a Si dangling bond (backed by two O and one Ge) near the interface of SiO2 on Ge(001), 1.1 Å into the amorphous SiO2 from interface 2, total charge +1, reaction: Si-H → bare Si + H in a nearby bond | HISS (remark: one path at one site in one model; the same calculation in HSE06 missed its lab check) | energy of the final state relative to the neutral passivated site alone and a hole at the valence-band edge of Ge 2.21 eV